Calculated properties

Calculations on the tin oxide SnO2 (P2_1/c) with r2SCAN (remark: doubtful) yield an orientationally averaged electronic relative permittivity εr,∞ of 4.210 and a direction-averaged n(0) of 2.052. When SnO2 (P42/mnm) is measured, the refractive index is 2 (at 589 nm). When SnO2 (rutile, P42/mnm) is measured, the electronic permittivity is 4.
With r2SCAN, we obtain for ZnSiO3 (Ibam) (remark: doubtful: a label or description may not fit the structure that was computed) an orientationally averaged electronic relative permittivity εr,∞ of 2.566.
Calculations on Sc2Se2Te (Immm) with PBEsol (remark: doubtful) yield an orientationally averaged electronic relative permittivity εr,∞ of 12.28 and a direction-averaged n(0) of 3.503.
With PBEsol, we obtain for Cs2AgBiBr6 (Fm-3m) (+2.4% biaxial strain in the (001) plane, other dimensions held) an orientationally averaged electronic relative permittivity εr,∞ of 5.211, a direction-averaged n(0) of 2.283 and a refractive index difference ne − no of 0.049.
With PBEsol, we obtain for PbZn3Se2Te2 (Pmm2) (remark: doubtful) an orientationally averaged electronic relative permittivity εr,∞ of 9.284 and a direction-averaged n(0) of 3.047.
Calculations on Na2BeGeP2 (P3m1) with AK13 yield an orientationally averaged electronic relative permittivity εr,∞ of 6.288, an optical absorption threshold at 10 per micron of 3.057 eV, a reflectance at 589 nm of 22.08 %, a n(589 nm) of 2.773, a k (589 nm) of 0.000 and a n(193 nm) of 1.806.
Calculations on the lead cadmium sulfide Pb4CdS5 (I4) with PBEsol (remark: doubtful) yield an orientationally averaged electronic relative permittivity εr,∞ of 15.53 and a direction-averaged n(0) of 3.941.
Calculations on MgBeGe2P4 (I-4) with PBEsol (remark: doubtful) yield an orientationally averaged electronic relative permittivity εr,∞ of 10.64 and a direction-averaged n(0) of 3.261.
With PBEsol, we obtain for BeZn3SeTe3 (Amm2) (remark: doubtful) an orientationally averaged electronic relative permittivity εr,∞ of 8.334 and a direction-averaged n(0) of 2.887.
Calculations on Na2InGaSe4 (Amm2) with PBEsol (remark: doubtful) yield an orientationally averaged electronic relative permittivity εr,∞ of 5.676 and a direction-averaged n(0) of 2.382.
With PBEsol, we obtain for the lutetium scandium oxide LuScO3 (R3c) an orientationally averaged electronic relative permittivity εr,∞ of 4.602, a direction-averaged n(0) of 2.145 and a refractive index difference ne − no of -0.071.
With PBEsol, we obtain for the rubidium niobium telluride Rb3NbTe4 (I-43m) (remark: doubtful) an orientationally averaged electronic relative permittivity εr,∞ of 5.658 and a direction-averaged n(0) of 2.379.
Calculations on KTlIn2ICl3 (Pm) with PBEsol yield an orientationally averaged electronic relative permittivity εr,∞ of 5.465 and a direction-averaged n(0) of 2.338.
Calculations on C8O4Te2 (Pnnm) with r²SCAN+D4 (remark: doubtful) yield an orientationally averaged electronic relative permittivity εr,∞ of 4.102 and a direction-averaged n(0) of 2.025.
With EV93, we obtain for Ba3In2O5Se (P4/mmm) (remark: doubtful) an orientationally averaged electronic relative permittivity εr,∞ of 5.008 and a direction-averaged n(0) of 2.238.
Calculations on K2HgSiSe4 (I-42m) with HLE16 yield an orientationally averaged electronic relative permittivity εr,∞ of 4.241 and a direction-averaged n(0) of 2.059.